DFT results

When anti-CdI2-type Ti2O (P-3m1) is calculated with GFN1-xTB (tight binding), the density of states within about 0.4 eV of the Fermi level is 2.714 states/eV per atom.
We ran GAM on cubic Cu3 S4 Sb1 (P-43m) and found that its density of states within about 0.4 eV of the Fermi level is 0.364 states/eV per atom.
When Mo2Si3C5 (Cm) is calculated with r2SCAN, the density of states within about 0.4 eV of the Fermi level is 0.300 states/eV per atom.
We ran HSE06 on trigonal Ni1 Pd2 Te6 (P-31m) and found that its density of states within about 0.4 eV of the Fermi level is 0.369 states/eV per atom.
When a neutral V$_{C}$ center (next to 3 Hf and 3 Ta) in monoclinic C8 Hf3 Nb1 Ta4 (P2/m) (32-atom supercell) is calculated with r2SCAN, the density of states within about 0.4 eV of the Fermi level is 0.295 states/eV per atom.
We ran PBEsol on a neutral Te$_{Pd}$ center (6-fold site) in tetragonal As2 Mg1 Pd7 Te2 (I4/mmm) (24-atom supercell) and found that its density of states within about 0.4 eV of the Fermi level is 0.390 states/eV per atom.
We ran r2SCAN+rVV10 on a neutral V$_{Ag}$ center (site 4 of 4) in triclinic Ag4 Al7 (P1) (33-atom supercell) and found that its density of states within about 0.4 eV of the Fermi level is 0.316 states/eV per atom.
We ran HSE06 on orthorhombic Hf2 N2 Ti1 Zr1 (Amm2) and found that its density of states within about 0.4 eV of the Fermi level is 0.342 states/eV per atom.
When a neutral V$_{Hf}$ center (8-fold site) in tetragonal Hf3 Ru2 Ta1 (P4/mmm) (24-atom supercell) is calculated with vdW-DF2, the density of states within about 0.4 eV of the Fermi level is 0.759 states/eV per atom.
When bcc gold is calculated with HISS (remark: doubtful), the density of states within about 0.4 eV of the Fermi level is 0.259 states/eV per atom.
When ScHf2B6 (P-31m) is calculated with rSCAN, the density of states within about 0.4 eV of the Fermi level is 0.167 states/eV per atom.
When a neutral V$_{Hf}$ center in cubic Co1 Hf1 Ni4 (F-43m) (24-atom supercell) is calculated with HSEsol, the density of states within about 0.4 eV of the Fermi level is 0.455 states/eV per atom, the spin polarisation near the Fermi level is -50.36 %, the net spin moment of the cell is 14.47 μB and the largest spin moment on one atom is 2.381 μB.